Computed values

At the r2SCAN+rVV10 level, the monoclinic HfO2 (P21/c) (100) surface (bare, lowest termination found) (remark: not checked against measurements) shows a surface energy of 2.20 J/m².

According to r2SCAN+rVV10, the monoclinic ZrO2 (P21/c) (100) surface (with water at a chemical potential of -1.0 eV from a free molecule's energy at 0 K, lowest termination found) (remark: this method missed its lab check) has a surface energy of 1.06 J/m².

According to r2SCAN+rVV10, the (110) surface of non-polar orthorhombic (Pbcn) Hf0.5Zr0.5O2 (with water at a chemical potential of -1.5 eV from a free molecule's energy at 0 K, lowest termination found) (remark: not checked against measurements) has a surface energy of 1.75 J/m² and a water coverage of 0 H2O per nm².